DFT results

Formula; Space group; Case; Method; Remark; Result
B diffusion along the Σ7 (321)[-111] symmetric tilt grain boundary in bcc W; -; -; DFT (r2SCAN); this method missed its lab check; "ΔE_sub of B relative to the most stable B state there 1.93 eV; relative stability of the B interstitial (energy above the lowest-energy B state there) 0.00 eV"
CHCCHCCHO adsorbed on the Rh(100) surface; -; -; r2SCAN+rVV10//rev-vdW-DF2; the same calculation in rev-vdW-DF2 missed its lab check; formation energy taking CH4(g), H2O(g) and H2(g) as reference states 5.07 eV
polar orthorhombic HfO2; #29; complex of a Mg atom occupying a Hf lattice site and the O vacancy, charge -1, spin 1/2, on the O site with 3 Hf at a mean 2.10 Å, about C1 symmetry, nucleus: O with 4 Hf at 2.10 to 2.32 Å, 2.2 Å from the atom with the most spin; hybrid DFT (HSE06); the electron may be partly the host's own; net p-electron spin within the atom's projector augmented-wave sphere 0.018 electrons
melt-quenched amorphous InGaZnO4 (quench rate 3 K/ps); -; "O atom (of a hydroxyl; neighbours Ga at 1.89 Å (which has 4 O), Zn at 2.03 Å (4 O), Zn at 2.13 Å (5 O); H at 1.018 Å; 1.02 Å from the defect) at interstitial H (charge +1; as a hydroxyl; nearest metals Ga at 2.2 Å, Zn at 2.4 Å, Zn at 2.4 Å, Zn at 2.5 Å and In at 2.7 Å)"; DFT (r2SCAN); "not checked against measurements; a learned potential made the glass; without the cell's charged background, about 0.2 eV higher per unit of positive charge; with the core hole its sign may differ"; "initial-state ΔBE(O 1s) vs. the O mean in the defect-free film 0.38 eV; initial-state O 1s core-level binding energy shift relative to the same atom in the defect-free structure 0.99 eV"
hydrogen-terminated 4H-SiC(11-20) surface; -; reaction AlCH3(g) + H* → AlH(CH3)* (insertion in a surface bond) at a surface Si atom, in-plane supercell area of 1.07 nm²; r2SCAN+rVV10; -; "zero-point correction to the barrier height measured from the adsorbed reactants 0.00 eV; zero-point energy correction to the transition-state energy relative to the separated reactants 0.02 eV; ZPE correction to E_ads (before reaction) 0.02 eV; zero-point-energy change from the separated reactants to the product 0.03 eV"
Ruddlesden-Popper Sr5Ti4O13 with 1 La for Sr and 1 Na for Sr in 2 formula units; -; lowest arrangement found, stress-free, space group P1, the ideal Ruddlesden-Popper cell's axes a ≤ b; DFT-PBEsol; "not checked against measurements; functionals disagree on whether it's polar; the cell is polar, so this may be a frozen ferroelectric's response; its symmetry isn't settled; includes local shifts around the defects"; P_ion (formal charges) 6.7 μC cm⁻²
(0001) surface of β-Si3N4 bearing 6.0 NH2 and 6.0 NH per square nanometer; -; "band of the N-H stretch of weakly hydrogen-bonded NH bonded to two Si (mixed with the antisymmetric N-H stretch of weakly hydrogen-bonded NH2 bonded to Hf and Si; one mode per cell) at the reacting site after the step N-H* + Hf(NMe2)4 → N-Hf(NMe2)3* + HNMe2, in-plane cell area of 1.5 nm²"; DFT-PBEsol; the product may have lower forms; average length of the stretching bonds 1.024 Å
V_Ga near the HfO2/GaN(0001) interface; -; d = 1.6 Å from interface 2 into GaN, (000-1) N-face of GaN abutting HfO2, NN: 4 N; HISS; "one site in one model; shallow levels aren't counted; includes a wider rearrangement of the stack; the defect moves or rebonds away from this site"; "most stable defect charge state with the Fermi energy at the valence-band maximum of GaN 4 e; q(EF = E_CBM), GaN -3 e"